DFT results

| Crystal | Symmetry | Case | Theory | Remark | ΔE_sub [eV] |
|---|---|---|---|---|---|
| Cd2HgSe3 | I-4m2 | Cl at the Se position (next to 4 Cd), 1 out of 15 | DFT (LDA) | doubtful: it includes the strain energy of another functional's geometry | 0.04 |
| Mg9Si5 | P63/m | Al at the Mg position (11-fold site), 1 out of 18 | MS-PBEl | doubtful: it includes the strain energy of another functional's geometry | 0.95 |
| GaAl2N2P | P1 | Sn at the Al position (site 3 of 4), 1 out of 8 | DFT-r2SCAN | - | 3.34 |
| SrMgAl4 | P-3m1 | Cd at the Mg position, 1 out of 9 | DFT-PBEsol | doubtful | 0.37 |
| Zr5Ru | P4/mmm | Ti substituting for Zr (site 3 of 3), 1 in 20 | BEEF-vdW | - | 0.24 |
| SnSi5C6 | Pmm2 | Bi at the Sn position, 1 out of 6 | DFT-PBEsol | doubtful | 2.57 |
| In6N3PAs2 | P3m1 | Zn substituting for In (site 1 of 6), 1 in 18 | r²SCAN+D4 | - | -0.13 |
| Ti2GaN | P63/mmc | Au substituting for Ga, 1 in 8 | DFT-PBEsol | - | 0.38 |
| Zr3S2Se4 | P3m1 | Br at the Se position (site 4 of 4), 1 out of 16 | r²SCAN+D3(BJ) | - | -0.23 |
| YCuTe2 | P2/m | Sb at the Te position (next to 2 Cu), 1 out of 16 | DFT-PBEsol | doubtful: it includes the strain energy of another functional's geometry | 1.19 |
| ScZr9In2 | P4/mmm | Cd at the In position, 1 out of 8 | OFR2 | doubtful: it includes the strain energy of another functional's geometry | 0.72 |
| ordered Ta0.5Nb0.5W2 | P-3m1 | Zr at the Ta position, 1 out of 6 | DFT-PBEsol | - | 0.65 |